DFT results

* Mg2Sc3TiC2Sn2 (Fmmm): DFT (r2SCAN) volumetric mass density 4.697 g/cc, nearest-neighbor distance averaged over all atoms 2.376 Å, a-axis length 8.740 Å, b-axis length 8.816 Å, lattice constant c 9.045 Å, average distance from Sc to its 2 nearest neighbors 2.270 Å
* Cu3Mg2Si (R-3m): DFT (r2SCAN) volumetric mass density 5.298 g/cc, nearest-neighbor distance averaged over all atoms 2.558 Å, a-axis length 4.979 Å, lattice constant c 11.71 Å, Si-site bond length averaged over the 6 nearest neighbours 2.424 Å
* SrZnGaN (P4/nmm): DFT (r2SCAN) volumetric mass density 5.407 g/cc, nearest-neighbor distance averaged over all atoms 2.193 Å, a-axis length 3.882 Å, lattice constant c 9.650 Å, Zn-site bond length averaged over the 8 nearest neighbours 2.667 Å
* Na2CsSb (R3m): DFT (r2SCAN) volumetric mass density 2.890 g/cc, nearest-neighbor distance averaged over all atoms 3.268 Å, a-axis length 5.406 Å, lattice constant c 20.48 Å, Sb-site bond length averaged over the 6 nearest neighbours 3.172 Å
* Zn3TiRh4 (P4/mmm): DFT (r2SCAN) volumetric mass density 10.06 g/cc, nearest-neighbor distance averaged over all atoms 2.598 Å, a-axis length 4.241 Å, lattice constant c 6.017 Å, Zn-site bond length averaged over the 8 nearest neighbours 2.598 Å
* Zr2Pt2GeSn (R3m): DFT (r2SCAN) volumetric mass density 10.25 g/cc, nearest-neighbor distance averaged over all atoms 2.676 Å, a-axis length 4.437 Å, lattice constant c 21.77 Å, mean distance between the Zr site and its first-shell neighbors 2.901 Å
* AlIr2ZrY (I-4m2): DFT (r2SCAN) volumetric mass density 9.881 g/cc, nearest-neighbor distance averaged over all atoms 2.721 Å, a-axis length 4.130 Å, lattice constant c 11.65 Å, Zr-site bond length averaged over the 8 nearest neighbours 2.774 Å
* BeCdSnSiP4 (I-4): DFT (r2SCAN) volumetric mass density 3.923 g/cc, nearest-neighbor distance averaged over all atoms 2.316 Å, a-axis length 5.468 Å, lattice constant c 11.10 Å, average distance from Sn to its 4 nearest neighbors 2.501 Å, average distance from Si to its 4 nearest neighbors 2.281 Å